Crystal, Space group, Case, Functional, Remark, Result
orthorhombic AsBaCaMgP, Cmc21, Vac_{Ba}, r2SCAN+rVV10 with HSE06 band edges, -, (-1/0) thermodynamic transition level above the valence band edge 0.02 eV; (-1/0) thermodynamic transition level below the conduction band edge 1.29 eV; (-2/-1) thermodynamic transition level above the valence band edge 0.09 eV; (-2/-1) thermodynamic transition level below the conduction band edge 1.22 eV
monoclinic HfO4Zr, Pc, "(Sr_{Hf} + Sr_{Hf}) complex, ordered alloy structure", r2SCAN, Sr_Hf–Sr_Hf(-4) can rearrange into a lower defect, (-4/-2) thermodynamic transition level above the valence band edge 0.86 eV
La3Ga5SnO14, P321, Cr on Sn's site, r2SCAN with HSE06 band edges, "By its imaginary polar vibration the perfect crystal would distort at 0 K, and these numbers are for the undistorted form", (+1/+2) thermodynamic transition level above the valence band edge 1.33 eV; (+1/+2) thermodynamic transition level below the conduction band edge 3.85 eV; (0/+1) thermodynamic transition level above the valence band edge 1.77 eV; (0/+1) thermodynamic transition level below the conduction band edge 3.40 eV; (-1/0) thermodynamic transition level above the valence band edge 2.65 eV; (-1/0) thermodynamic transition level below the conduction band edge 2.53 eV
monoclinic AlNbO4, -, "N_{O}, Wyckoff 4i, at 0.36 0 0.3 in direct coordinates", HSE06, -, (0/+1) thermodynamic transition level above the valence band edge 1.07 eV; (0/+1) thermodynamic transition level below the conduction band edge 4.04 eV; (-1/0) thermodynamic transition level above the valence band edge 2.22 eV; (-1/0) thermodynamic transition level below the conduction band edge 2.90 eV
cubic RhSbZr, F-43m, Te_{Sb}, HSE06, further charges may be stable, (0/+1) thermodynamic transition level above the valence band edge 1.49 eV; (0/+1) thermodynamic transition level below the conduction band edge 0.05 eV
bixbyite In2O3, Ia-3, C on O's site next to C on O's site, PBE0, a level of C_O–C_O may be missing, (+2/+4) thermodynamic transition level above the valence band edge 1.92 eV
monoclinic Bi2O11Te4, P21/c, "C_{O}, 4e site (0.24, 0.17, 0.39)", r2SCAN with HSE06 band edges, -, (+3/+4) thermodynamic transition level above the valence band edge 1.76 eV; (+3/+4) thermodynamic transition level below the conduction band edge 2.30 eV; (+2/+3) thermodynamic transition level above the valence band edge 1.97 eV; (+2/+3) thermodynamic transition level below the conduction band edge 2.10 eV; (-2/-1) thermodynamic transition level above the valence band edge 2.19 eV; (-2/-1) thermodynamic transition level below the conduction band edge 1.88 eV
alpha-Al2O3, R-3c, C on Al's site next to Zr on Al's site, PBE0, C_Al–Zr_Al(-3) has rearranged away from the named sites; the host may rearrange around C_Al–Zr_Al(-3); C_Al–Zr_Al(-4) has rearranged away from the named sites; the host may rearrange around C_Al–Zr_Al(-4), (-4/-3) thermodynamic transition level above the valence band edge 6.55 eV